With r2SCAN+rVV10, we obtain for orthorhombic KSnCl3 (potassium trichlorostannate) in Pnma, No. 62 a 3p-projected electron count per K site in the occupied bands of 6.0, a band center ε_3p − E_VBM of occupied K states of -12.32 eV, a 5s-projected electron count per Sn site in the occupied bands of 1.9, a band center ε_5s − E_VBM of occupied Sn states of -4.34 eV, a 5p-projected electron count per Sn site in the occupied bands of 1.5 and a 3p-projected electron count per Cl site in the occupied bands of 5.5.
Calculations on triclinic magnesium manganese vanadium oxide Mg2MnVO6 in P1, No. 1 with r2SCAN+U yield a 3d-projected electron count per Mn site in the occupied bands of 4.9, a band center ε_3d − E_VBM of occupied Mn states of -3.93 eV, a 3d-projected electron count per V site in the occupied bands of 2.8, a band center ε_3d − E_VBM of occupied V states of -4.80 eV, a 2p-projected electron count per O site in the occupied bands of 5.1 and a band center ε_2p − E_VBM of occupied O states of -3.66 eV.
With r2SCAN+U, we obtain for 12H-Na2Ba6Mn2Ru2O17 a 2p-projected electron count per O site in the occupied bands of 5.0 and a band center ε_2p − E_VBM of occupied O states of -2.96 eV.
With r²SCAN, we obtain for Ti3RhAl2C in Fd-3m a 2p-projected electron count per C site in the occupied bands of 3.4 and an occupied C 2p band centre relative to EF of -3.26 eV.
With r²SCAN, we obtain for orthorhombic V-W-Al compound V2WAl in Ama2, No. 40 a 3d-projected electron count per V site in the occupied bands of 3.9, an occupied V 3d band centre relative to EF of -1.49 eV, a 5d-projected electron count per W site in the occupied bands of 5.2, an occupied W 5d band centre relative to EF of -2.22 eV, a 3p-projected electron count per Al site in the occupied bands of 2.5 and an occupied Al 3p band centre relative to EF of -2.84 eV.
With r²SCAN, we obtain for rhombohedral Sc-Zn-In-Ga compound Sc4Zn2InGa in R-3m, No. 166 a 3d-projected electron count per Sc site in the occupied bands of 2.0, an occupied Sc 3d band centre relative to EF of -1.67 eV, a 3d-projected electron count per Zn site in the occupied bands of 9.9, an occupied Zn 3d band centre relative to EF of -7.39 eV, a 5s-projected electron count per In site in the occupied bands of 1.3 and an occupied In 5s band centre relative to EF of -6.20 eV.
With r²SCAN, we obtain for monoclinic yttrium tantalum carbide Y2Ta2C3 in C2/m, No. 12 a 4d-projected electron count per Y site in the occupied bands of 2.0, a 5d-projected electron count per Ta site in the occupied bands of 3.7, a 2p-projected electron count per C site in the occupied bands of 3.3 and an occupied C 2p band centre relative to EF of -3.15 eV.
Calculations on orthorhombic titanium gallium arsenide Ti5Ga2As2 in Cmce, No. 64 with r²SCAN yield a 4s-projected electron count per As site in the occupied bands of 1.6, an occupied As 4s band centre relative to EF of -11.68 eV, a 4p-projected electron count per As site in the occupied bands of 3.9 and an occupied As 4p band centre relative to EF of -3.72 eV.
With r²SCAN, we obtain for monoclinic silver americium fluoride Ag3AmF8 in C2/m, No. 12 a 2p-projected electron count per F site in the occupied bands of 5.6 and a band center ε_2p − E_VBM of occupied F states of -4.13 eV.
With r2SCAN+rVV10, we obtain for C3H6N7NaO2 in C2/c a 2p-projected electron count per C site in the occupied bands of 2.4, a band center ε_2p − E_VBM of occupied C states of -5.53 eV, a 2p-projected electron count per O site in the occupied bands of 5.1, a band center ε_2p − E_VBM of occupied O states of -3.06 eV, a 2p-projected electron count per N site in the occupied bands of 3.4 and a band center ε_2p − E_VBM of occupied N states of -3.87 eV.
Calculations on orthorhombic Ag-In-Sn compound AgInSn in Ima2, No. 46 with r²SCAN yield a 4d-projected electron count per Ag site in the occupied bands of 9.8, an occupied Ag 4d band centre relative to EF of -5.51 eV, a 5s-projected electron count per In site in the occupied bands of 1.4, an occupied In 5s band centre relative to EF of -5.00 eV, a 5p-projected electron count per In site in the occupied bands of 1.9 and an occupied In 5p band centre relative to EF of -3.71 eV.
With r²SCAN, we obtain for tetragonal Fe-Pd-Ga compound FePd9Ga2 in P4/mmm, No. 123 a 4p-projected electron count per Ga site in the occupied bands of 2.0 and an occupied Ga 4p band centre relative to EF of -3.85 eV.